N₂O* → NO* + N* reaction on toluene-precovered (1.1 toluene/nm²) Mo(110), surface cell area 1.75 nm²
functional: harmonic transition-state theory on rev-vdW-DF2
remark: this method missed its lab check on clean surfaces' barriers
lg(k_rev/s⁻¹) at 300 °C, site-normalised, unit coverages: -9.8
log10(reaction probability per collision from the gas) at 300 °C, site blocking by the layer ignored: 0.0

ordered Ga₀.₈₇₅Al₀.₁₂₅As (space group F-43m), Mn-for-Al substitution, chemically ordered alloy
functional: DD-RSH-CAM
closest manganese–arsenic distance, charge state 0: 2.52 angstrom
off-centre displacement of the Mn atom at charge 0: 0.03 angstrom
closest manganese–arsenic distance, charge state -1: 2.53 angstrom
off-centre displacement of the Mn atom at charge -1: 0.03 angstrom

elementary step CH₃OH* + Cl* ⟶ CH₃O* + HCl* on Cl-precovered Ru(0001) at 5.9 Cl per nm², surface cell area 1.02 nm²
functional: rev-vdW-DF2
remark: this method missed its lab check on clean surfaces' barriers; the saddle has no imaginary mode on a rigid slab; the barrier may be too low, as DFT didn't follow the whole path; DFT didn't follow the whole path; the saddle is mainly another motion than the bond's breaking
activation energy Ea (reference: reactants adsorbed separately): 1.61 eV
reverse activation energy relative to the separately adsorbed products: 0.57 eV

monoclinic HfO₂, defect pair of a C-for-O substitution and a S-for-O substitution, charge -1, spin 1/2, on the O site with 4 Hf at a mean 2.20 Å and the O site with 3 Hf at a mean 2.08 Å, about C1 symmetry, nucleus: Hf with 6 O at 2.09 to 2.21 Å and 1 S at 2.42 Å, 4.55 Å from the atom with the most spin
functional: PBEsol on HSE06 geometries
remark: this charge is never the stable one; the isotropic part lacks core polarization
¹⁷⁷Hf isotropic hyperfine parameter a_iso: 74.8 MHz
¹⁷⁷Hf anisotropic hyperfine parameter b (A∥ = a + 2b): 5.95 MHz

zinc-blende BN, defect pair of a Mg-for-B substitution and H at an interstitial site, charge +1, spin 1/2, about Cs symmetry, nucleus: B with 4 N at 1.52 to 1.57 Å, 1.52 Å from the atom with the most spin, mean of 2 alike
functional: r²SCAN on HSE06 geometries
remark: probably depends on the cell's size; in a test radical the isotropic part was over 25% off the all-electron value
a_iso(¹¹B): -12.0 MHz
axial part b of the boron-11 hyperfine tensor (where A∥ = a + 2b): 0.96 MHz

amorphous multicomponent oxide with In, Ga and Zn cations in a mole ratio of 1:3:6, Ga atom (neighbours O at 1.85, 1.89, 1.89 and 1.91 Å; nearest metal Ga at 2.95 Å), melt-quench model no. 6, without defects
functional: r2SCAN
remark: not checked against measurements; a learned potential made the glass
Ga 1s binding energy shift without final-state effects, relative to the Ga average in the defect-free film: 0.40 eV

layered hexagonal (held flat) AlN with Zn on 8.33% of the cation sites and Zr on 8.33% of the cation sites, clamped to the wurtzite phase's (0001) plane at -3% biaxial strain, one quasi-random Al40Zn4Zr4N48 cell
functional: LDA
remark: not checked against measurements
film energy relative to the wurtzite-type film: 565.2 meV per formula unit

amorphous In-Zn-O with In:Zn = 1:2, Zn atom (bonded to 3 O; to 4 O without the defect; 2.41 Å from the defect) at an O vacancy holding one H (charge +1; as H on metal; the missing O was bonded to 4 Zn; nearest metals Zn at 1.9 Å, Zn at 1.9 Å, Zn at 2.4 Å, Zn at 3.1 Å and Zn at 3.2 Å)
functional: r2SCAN
remark: such values missed their lab check; a learned potential made the glass
C_Q (e²qQ/h) of ⁶⁷Zn: 51.7 MHz
η (EFG): 0.20

alpha-cristobalite SiO₂ (101) surface carrying 4.9 × 10¹⁴ single silanols/cm², band of the Si-O stretch of OH bonded to Si (mixed with the bend of OH bonded to Si; motion of the slab's own bonds; 6 modes per cell) at the reacting site before the step O-H* + SiMe2(NMe2)2 → O-SiMe(NMe2)2* + CH4, cell area 1.6 nm²
functional: r²SCAN+rVV10
remark: not checked against measurements
infrared intensity I⊥ (per cell, field perpendicular to the surface plane): 470 km/mol

wurtzite AlN (space group P6₃mc), N self-interstitial, charge +3, Cs symmetry, atom: the defect's N, with 1 N and 1 Al as neighbours
functional: r2SCAN
largest principal self-force constant with all other atoms frozen: 113.2 eV/Å²
middle eigenvalue of the on-site force-constant matrix with all other atoms held fixed: 4.62 eV/Å²
on-site IFC (softest axis, other atoms fixed): 4.12 eV/Å²

amorphous In-Ga-O with In:Ga = 1:2, O atom (bonded to 1 In and 2 Ga; 3.15 Å from the defect) at interstitial H (charge -1; as H on metal; nearest metals Ga at 1.6 Å, Ga at 1.8 Å, Ga at 2.9 Å, Ga at 3.1 Å and In at 3.2 Å)
functional: r2SCAN
remark: such values missed their lab check; a learned potential made the glass; usually not the lowest form at this charge; includes a lasting rearrangement of the glass
¹⁷O C_Q: 6.34 MHz
η (EFG): 0.45

a Si dangling bond (backed by three O) near the interface of SiO2 on Si(001) (model 3), 3.6 Å into the amorphous SiO2 from interface 2, total charge 0, reaction: Si-H + NH3 → Si-NH2 + H2
functional: RPBE
remark: one path at one site in one model; not checked against measurements
E(TS) w.r.t. isolated passivated site (q = 0) + gas-phase NH₃: 1.88 eV

aqueous cleavage of the Si-O bond of Si(OH)3-OB(OH)2 (a cluster model of borosilicate glass) by F⁻ with NH4⁺, reactants plus 3 explicit H2O, preformed etchant complex conc. 1 M, associative mechanism
functional: LC-ωPBE-D3(BJ)/SMD//B3LYP-D4
remark: this method missed its lab check
Gibbs free energy of association of the separated reactants into the reactant complex at 25 °C: 9.2 kJ mol⁻¹
Gibbs free energy of the first transition state (Si-F bond formation) relative to the separated reactants at 25 °C: 46.5 kJ mol⁻¹
free energy ΔG of the reaction intermediate referenced to infinitely separated reactants (adduct, 25 °C): 16.7 kJ mol⁻¹
relative free energy of TS2 at 25 °C (Si-O cleavage, separated reactants taken as zero): 57.6 kJ mol⁻¹
Gibbs free energy of the product complex relative to the separated reactants at 25 °C: 28.5 kJ mol⁻¹

bare Ge(100), with buckled dimers (p(2×2)), C atom (bonded to 3 H and Al; one of 2 alike) of intact adsorbed AlMe2Cl, coverage 0.78 per nm²
functional: PBEsol ΔSCF on r²SCAN+rVV10 geometries
remark: not checked against measurements; at best metastable, as a reacted form is lower
C 1s binding energy shift relative to C bonded to 3 H and Al in gas-phase AlMe2Cl: -1.86 eV

wurtzite GaN (space group P6₃mc), defect pair of a Li-for-Ga substitution and a Mg-for-Ga substitution, M_tot = 2 μ_B at q = +1, M_tot = 1 μ_B at q = 0
functional: DD-r²SCAN
remark: the same atoms are lower as another defect; such barriers missed their lab check, and real ones can be far lower
ΔEb for electron capture, q = +1 (classical, from potential energy curves along the configuration coordinate): 0.87 eV

the reaction Ni(CH2CHCH2)* → Ni* + CH2CHCH2* on Si-terminated NiSi2(111) precovered with 7.8 Si per nm², 1.15 nm² cell
functional: r²SCAN+rVV10//rev-vdW-DF2
remark: the same calculation in rev-vdW-DF2 missed its lab check on clean surfaces' barriers; the surface itself rearranges; the saddle has no imaginary mode on a rigid slab; DFT didn't follow the whole path
forward barrier Ea,fwd, referenced to the adsorbed reactant: 1.36 eV
reverse activation energy relative to the separately adsorbed products: 1.95 eV

bare iridium (111) substrate, band of the wag of CH2 bonded to two C (2 modes per cell) at the reacting site after the step Ru(EtCp)2 → C14H17Ru* + H* (Ru(EtCp)2 dissociates at a C-H bond of an ethyl's CH3), cell area 1.0 nm²
functional: r²SCAN+rVV10
remark: not checked against measurements; the product may have lower forms
infrared intensity I⊥ (per cell, field perpendicular to the surface plane): 0.5 km/mol

NbSi2 (space group P6222), Cu migration by the vacancy mechanism, on Si's site, paired with a vacancy of Si
functional: optB86b-vdW on r²SCAN geometries
remark: the same calculation in r2SCAN missed its lab check
Ea for diffusion at constant cv: 0.87 eV

hydroxylated rutile SnO2(110), with 4.7 terminal OH and 4.7 bridging OH per nm², ordered monolayer of the aminosilane C10H17NSi (O-H* + R-SiMe2(NMe2) → O-SiMe2R* + HNMe2, R = phenyl), coverage 3.11 molecules nm⁻², 2 per surface cell
functional: optB88-vdW on rev-vdW-DF2 geometries
remark: this kind of calculation missed its lab check; sensitive to the slab's thickness; such changes were mostly too negative
ΔΦ (vacuum level shift, no band bending): -0.35 eV

Zn-O bond cleavage in Zn(OH)(H₂O)₂-OSn(OH)₃ (a cluster model for In, Ga, Zn or Sn oxides such as IGZO or ITO) by HF₂⁻ in aqueous solution, 3 extra explicit H2O, [etchant] = 1 M, incoming ligand coordinates to the metal first
functional: ωB97M-V/C-PCM//B3LYP-D4
remark: this method missed its lab check; the change with temperature is unreliable; the metal has fewer neighbors than in many solids, so may react far more easily than its film; the metal may hold too few waters; ωB97M-V's barriers on metals are below measured ones; forms with a further bridge, which can be much lower, were left out
log10 of the per-bond transition state theory rate in s⁻¹ at 80 °C in 1 M etchant: 5.9

cubic Y2O3 (space group Ia-3), Ge on Y's site next to N on O's site, in its lowest form at each charge
functional: DD-r²SCAN
remark: not checked against measurements
lowest eigenvalue of the elastic dipole tensor in charge state -2, with the Fermi level at the VBM (positive for lattice expansion): 8.0 eV
middle of the three eigenvalues of the elastic dipole P, charge state q = -2, Fermi level pinned at the VBM, P > 0 for expansion: 9.9 eV
maximum principal elastic dipole, charge -2, EF − E_VBM = 0 (positive for expansion): 14.8 eV

4H-SiC (space group P6₃mc), defect pair of an As-for-Si substitution and N at an interstitial site, 4H polytype, charge +1, C1 symmetry, local vibrational mode: the 4th highest of 4, in a phonon gap
functional: r2SCAN
fraction of the mode's kinetic energy on a Si atom 1.72 Å from the defect's N atom: 0.16
fraction of the mode's kinetic energy on a Si atom 1.70 Å from the defect's N atom: 0.16
kinetic energy distribution (KED) fraction for the N atom in the defect: 0.15
fraction of the mode's kinetic energy on a C atom 1.35 Å from the defect's N atom: 0.14
fraction of the mode's kinetic energy on a nearby C atom: 0.08

diffusion of the pair of substitutional S and a vacancy on Cu sites along the (211) twin boundary in θ-CuAl2
functional: r2SCAN
remark: not checked against measurements; the defect's lowest form includes an antisite, and might come apart; a path might leave an antisite behind; a lower path may exist
migration energy barrier in the [01-1] direction: 1.42 eV
migration activation energy in-plane, at right angles to [01-1]: 1.42 eV
lowest-direction migration energy relative to bulk: 0.11 eV
migration barrier in the easiest direction minus the bulk's, plus the segregation energy: -0.69 eV

reconstructed OH-terminated a-Al₂O₃ surface, recoil ejection of OH from the surface, OH launched as a whole with 7.591 eV along the outward normal, its O having 1 bond to surface Al and lying 0.41 Å below the outermost atom, 1.11 nm² surface cell, T = 0 K, single trajectory
functional: r²SCAN molecular dynamics
remark: a learned potential made the glass
maximum restoring force on OH: 3.81 eV/Å
OH displacement along the outward normal at peak force: 0.80 angstrom
OH exit angle relative to the normal as it clears the surface: 32 °
lateral kinetic energy of OH as it clears the surface: 0.22 eV
internal (rotational + vibrational) kinetic energy of the ejected OH as it comes clear: 0.01 eV
slab kinetic energy as OH clears the surface: 0.40 eV

LiF (100) surface, reaction Li* + F* + THF(g) → Li vacancy + LiF(THF)(g) at a top Li atom (originally bonded to 5 F), 1.18 nm² surface cell
functional: rev-vdW-DF2//r²SCAN+rVV10
remark: not checked against measurements
energy of the overall reaction per atom removed: 2.94 eV

InAlP2 (P-4m2) with Sn on 12.5% of the In sites (1.4×10²¹ cm⁻³), ordered alloy, periodic array of neutral dopants, at the undoped r2SCAN lattice, no spin-orbit coupling
functional: HSE06 on r²SCAN geometries
remark: this method missed its lab check; the sampled k-points may miss some valleys
m*_opt (undoped host + jellium, same electron concentration): 0.430 m0
unscreened plasma frequency of the undoped host with the same number of electrons in a jellium background: 2.09 eV

substitutional Si on the C site near the interface of SiO₂ on the polar faces of 4H-SiC, model 3, interface 1: SiO₂ on Si-face 4H-SiC(0001), depth in SiC: 3.8 Å, nearest neighbors of site: 4 Si
functional: TASK
remark: one site in one model; shallow levels aren't counted
equilibrium defect charge at EF − EV = 0, referenced to the 4H-SiC valence band: 1 e
most stable charge state when EF lies at the CBM of 4H-SiC: 0.00 e

clean Si(111)(2×2), adatom–rest-atom model, C atom (bonded to H, C and N; one of 2 alike) of intact adsorbed pyridine, adsorbed at a surface density of 0.65 × 10¹⁴ per cm²
functional: PBEsol ΔSCF on r²SCAN+rVV10 geometries
remark: not checked against measurements; the real surface's full reconstruction is left out; less sure, as electrons probably drifted into a level that the hole pulls down
CLS of C 1s relative to C bonded to H, N and C in gaseous pyridine (C5H5N): -1.73 eV

clean In-adatom InN(0001)-(2×2) surface, neutral Sb atom on N's site, 1.30 nm² surface cell
functional: r²SCAN+rVV10
remark: this method missed its lab check; includes a rearrangement of the surface; its electronic state is in doubt
E_seg(6→2), negative = favourable: -2.13 eV

ZrO₂(-111) (monoclinic, clean surface), C atom (in C4H9S; bonded to 2 H, C and S) of reacted BuSH (split into C4H9S (on Zr) and H (on O)), adsorbed at a surface density of 0.75 × 10¹⁴ per cm²
functional: PBEsol ΔSCF on r²SCAN+rVV10 geometries
remark: not checked against measurements; other products may be lower
core-level C 1s binding-energy shift (relative to C bonded to 2 H, C and S in gaseous BuSH): -1.36 eV

W–O bond-breaking step in the wet etching of WO₃ (modeled by the WO₂(OH)-OWO₂OH cluster) by aqueous HO₂⁻ with retention of the etchant's O–O bond, 3 extra explicit H2O, [etchant] = 1 M, incoming ligand coordinates to the metal first
functional: ωB97M-V/SMD//B3LYP-D4
remark: this method missed its lab check; the metal has fewer neighbors than in many solids, so may react far more easily than its film; the metal may hold too few waters; ωB97M-V's barriers on metals are below measured ones; forms with a further bridge, which can be much lower, were left out
Gibbs energy of activation at 25 °C taken as the largest increase from the reactants or any preceding minimum: 47.1 kJ mol⁻¹
log10 of the per-bond transition state theory rate in s⁻¹ at 25 °C in 1 M etchant: 4.5

Ta (space group Im-3m), diffusion of the Pd_{Ta}-V_{Ta} complex, path: the lowest for long-range travel
functional: PBEsol
remark: this method missed its lab check
migration volume ΔVm = ∂Em/∂P: 1.8 Å3
rate of change of the diffusion barrier with equibiaxial tensile strain in the (110) plane, lowest value over orientations: -40 meV/%
highest slope of migration energy vs. tensile biaxial strain in the (110) plane among hop orientations: -4 meV/%
slope of the hopping barrier versus tensile strain for uniaxial loading along [100]: -6 meV/%